Simulation summary

Compound  Space group  System  Theory  Remark  Result
Al2TeSe  #46  -  r2SCAN meta-GGA  -  average DOS within approximately ±0.4 eV of the Fermi level 0.082 states/eV per atom
Zr3Ir4Ge4  #71  -  r2SCAN meta-GGA  -  average DOS within approximately ±0.4 eV of the Fermi level 0.455 states/eV per atom
Ca2Cu6P5  #139  (001) in-plane biaxial strain of -2.4%  DFT-LDA  -  average DOS within approximately ±0.4 eV of the Fermi level 0.223 states/eV per atom
Zn2AgS4  #227  -  SCAN  -  average DOS within approximately ±0.4 eV of the Fermi level 0.840 states/eV per atom
HfTi2VN4  #8  in the HfZr2VN4 lattice  HSE06 hybrid DFT  -  average DOS within approximately ±0.4 eV of the Fermi level 0.210 states/eV per atom; spin polarization near EF -2.10 %; maximum spin magnetic moment on a single atom 2.027 Bohr magnetons
WO2  I41/a  -  optPBE-vdW  -  average DOS within approximately ±0.4 eV of the Fermi level 0.229 states/eV per atom
Sn3Te4  #14  -  r2SCAN meta-GGA  -  average DOS within approximately ±0.4 eV of the Fermi level 0.448 states/eV per atom
Y5Ti3N8  R-3m  C2/m order with 50% unlike pairs  HSE03  -  average DOS within approximately ±0.4 eV of the Fermi level 0.238 states/eV per atom
NbPb2  Fddd  -  r2SCAN meta-GGA  -  average DOS within approximately ±0.4 eV of the Fermi level 0.536 states/eV per atom
Fe6PtNi  P4/mmm  P4/mmm order with 33% unlike pairs  PBEsol+SOC  -  average DOS within approximately ±0.4 eV of the Fermi level 1.045 states/eV per atom; maximum spin magnetic moment on a single atom 2.659 Bohr magnetons; highest atom-resolved orbital moment mL in absolute value 0.095 Bohr magnetons
BaSr2RuSb2O6  P3m1  +3% biaxial strain in the (0001) plane, other dimensions held  LAK  -  average DOS within approximately ±0.4 eV of the Fermi level 0.297 states/eV per atom
Ag2Cu2O3  #141  pressure: 3 GPa  DFT (PBEsol)  doubtful  average DOS within approximately ±0.4 eV of the Fermi level 0.422 states/eV per atom; maximum spin magnetic moment on a single atom 0.136 Bohr magnetons